First-principles data

Crystal	Symmetry	System	Theory	Remark	Result
uncovered (110) face of molybdenum	-	band of the W-F stretch of F bonded to Mo and W (2 modes per cell) at the reacting site before the step WF5* → WF4* + F* (earlier: WF6 dissociates at its bond to F), cell covering 1.1 square nanometres	rev-vdW-DF2	-	mean length of the stretching bonds 1.993 Å
orthorhombic MoN	Pnma	vacancy-assisted Os migration, replacing molybdenum, paired with a molybdenum vacancy, with b < c < a	PBEsol on r2SCAN geometries	not checked against measurements; the perfect host can distort, which makes this less sure; activation energies built on it missed their lab check	migration barrier (along [100]) 3.31 eV; upper bound on the migration barrier (in all three dimensions) 3.31 eV; top of the highest hop in which the guest moves (above the lowest guest-vacancy pair) 1.77 eV
zinc-blende ZnSe	F-43m	P on Se's site, charge -1, atom: Zn with 1 P at 2.28 Å and 3 Se at 2.50 Å, 2.3 Å from the defect	r2SCAN ΔSCF	such values missed their lab check, which had only other elements	core-level Zn 2p binding-energy shift (relative to the perfect crystal) -0.75 eV; initial-state part of the Zn 2p shift (relative to the perfect crystal) -0.62 eV; final-state (screening) part of the Zn 2p shift (relative to the perfect crystal) -0.13 eV
hydroxylated (-111) surface of monoclinic HfO<sub>2</sub> (2.3 terminal OH/nm², 2.3 bridging OH/nm², 2.3 H<sub>2</sub>O/nm²)	-	Cl atom (bonded to Hf; one of 2 alike) of intact adsorbed HfCl4, θ = 0.76 nm⁻²	r2SCAN ΔSCF on r2SCAN+rVV10 geometries	not checked against measurements; a bond of the surface opens	core-level Cl 2p3/2 binding-energy shift (relative to Cl bonded to Hf in gaseous HfCl4) -2.93 eV; initial-state part of the Cl 2p3/2 shift (relative to Cl bonded to Hf in gaseous HfCl4) -1.90 eV; final-state (screening) part of the Cl 2p3/2 shift (relative to Cl bonded to Hf in gaseous HfCl4) -1.03 eV